Computed values

With PBEsol, we obtain for the band of the Hf-N stretch of NH bonded to C and Hf (one mode per cell) at the reacting site after the step O-HfCl3* + MeNH2 → O-HfCl2(NHMe)* + HCl (earlier: HfCl4 binds at O-H and loses Cl as HCl) on hydroxylated α-cristobalite SiO2(101) (single silanols, 4.9 OH/nm²) (1.6 nm² supercell) (remark: not checked against measurements; another conformer than in r2SCAN+rVV10; the product may have lower forms; less sure, as it couples to atoms that were held; rough, from few k-points) an infrared intensity (per cell, summed over both in-plane directions) of 110 km/mol.
With r²SCAN+rVV10, we obtain for the band of the scissor of NH2 bonded to Si (one mode per cell) at the reacting site before the step N-H* + B2H6 → N-B2H5* + H2 on (0001) surface of β-Si3N4 bearing 6.0 NH2 and 6.0 NH per square nanometer (1.5 nm² supercell) (remark: not checked against measurements) an infrared intensity (per cell, field normal to the surface) of 30 km/mol.
With rev-vdW-DF2, we obtain for the band of the wag of NH2 bonded to Ge (mixed with the Ge-N stretch of NH2 bonded to Ge; one mode per cell) at the reacting site after the step NH3(g) → NH2* + H* (at the two atoms of one dimer (bare Ge and bare Ge)) on otherwise H-terminated Si(001)-2×1 (2.4 nm² supercell) (remark: not checked against measurements; the product may have lower forms) an infrared intensity (per cell, field normal to the surface) of 44 km/mol.
Calculations on the band of the skeletal bend at Mo bonded to three Cl and three O (mixed with the skeletal bend at Hf bonded to Cl and six O; one mode per cell) at the reacting site after the step O-H* + MoOCl4 → O-MoOCl3* + HCl on hydroxylated m-HfO2(-111) with 2.3 terminal and 2.3 bridging OH groups per nm² (1.3 nm² supercell) with PBEsol (remark: not checked against measurements; other bonds also changed, which the equation doesn't show; the product may have lower forms) yield an infrared intensity (per cell, field normal to the surface) of 0.7 km/mol.
With PBEsol, we obtain for the band of the rock of CH3 bonded to Si (the 3rd highest in wavenumber of 3 such; one mode per cell) at the reacting site after the step Ge-H* + SiMe3(NMe2) → Ge-SiMe3* + HNMe2 on 2×1-reconstructed (100) face of germanium with one hydrogen atom chemisorbed on every dimer atom (1.3 nm² supercell) (remark: not checked against measurements; the product may have lower forms) an infrared intensity (per cell, field normal to the surface) of 0.0 km/mol.
With rev-vdW-DF2, we obtain for the band of the symmetric Mo-C stretch of CH3 bonded to three Mo (one mode per cell) at the reacting site after the step OMe* → O* + CH3* (earlier: OMe is adsorbed alone) on bare molybdenum (110) substrate (1.1 nm² supercell) (remark: not checked against measurements; the product may have lower forms) an infrared intensity (per cell, field normal to the surface) of 0.3 km/mol.
With PBEsol, we obtain for the band of the bend of OH bonded to two Zn (one mode per cell) at the reacting site before the step O-H* + WF6 → O-WF5* + HF on a-InGaZnO4 (6.9 OH/nm²) (1.2 nm² supercell) (remark: not checked against measurements; one small patch, and a learned potential made the glass; rough, from few k-points) an infrared intensity (per cell, summed over both in-plane directions) of 140 km/mol.